At the DFT (LDA) level, the (110) surface of CaC2-type cerium dicarbide (15.7 Å thick film) shows a calculated band gap of 0.0 eV. In the lab, bulk CeC2 (CaC2 type, I4/mmm) shows a band gap of 0 eV (metallic, no gap).
According to DFT (r2SCAN), Ni5Si [No. 59] has a net magnetic moment of 0.3 μB per atom.
At the hybrid DFT (HSE06) level, the (11-20) surface of PtNi3Cu2Al4 [No. 156] (6.0 Å thick film) shows a calculated band gap of 0.0 eV.
At the r2SCAN+rVV10 level, SrAu8Ag3 [Cm] shows a density of states within about 0.4 eV of the Fermi level of 0.264 states/eV per atom.
According to DFT (r2SCAN), the (001) surface of ScPtGe [No. 62] (11.1 Å thick film) has a mean distance to the nearest neighbour of 2.571 Å, a distance between the film's outermost nuclei of 9.756 Å and a shortest distance between two atoms of 2.460 Å.
According to hybrid DFT (HSE06), the (100) surface of MnCo [Pmma] (11.6 Å film) has a work function of 5.1 eV.
At the DFT (r2SCAN) level, Ca3EuGe2As4 [No. 8] shows a density of states within about 0.4 eV of the Fermi level of 0.625 states/eV per atom, a spin polarisation near the Fermi level of 92.85 % and a largest spin moment on one atom of 6.536 μB.
According to DFT (r2SCAN), the (010) surface of B5PAs2Sb2 [Imm2] (5.2 Å film) has a work function of 5.3 eV.
According to AM05, HfTiMo2N2 [Imma] has a density of states within about 0.4 eV of the Fermi level of 0.497 states/eV per atom.
At the hybrid DFT (HSE06) level, neutral Cu on the Zr site in Cu2MnZrS4 [No. 42] (32 atoms/cell) (remark: doubtful: the run may have ended in a false, metastable or unconverged electronic or spin state) shows a calculated widest gap near the Fermi level of 1.331 eV and a net spin moment of the cell of 0.000 μB.
According to hybrid DFT (HSE06), the (110) surface of ScZrN2 [No. 123] (11.3 Å thick film) (remark: doubtful: it includes the strain energy of another functional's geometry) has a surface energy of 1.6 J/m².
According to optB86b-vdW, neutral Al on the Nb site in NbMnFeAl [No. 216] (32-atom simulation cell, with respect to the elemental phases) (remark: doubtful: it includes the strain energy of another functional's geometry) has a formation energy of 0.2 eV.
According to r2SCAN+rVV10, LaAuO3 [No. 11] has a calculated widest gap near the Fermi level of 2.034 eV and a calculated gap between filled and empty levels of 2.034 eV.
According to PBEsol+D3(BJ), a Sb substitutional on Zn (next to 2 S and 2 Se) in ordered Cd0.4Zn0.6S0.4Se0.6 [No. 44] (site fraction 1/9) (remark: doubtful: it includes the strain energy of another functional's geometry) has a substitution energy of 2.9 eV.
According to hybrid DFT (HSE06), neutral Zn on the S site in Be2Zn3SSe4 [No. 119] (50-atom simulation cell, with respect to the elemental phases) has a formation energy of 5.3 eV.
At the r2SCAN+SOC level, the (010) surface of LaPd2Sn2 [No. 12] (10.2 Å thick film) shows a density of states within about 0.2 eV of the Fermi level of 0.558 states/eV per atom.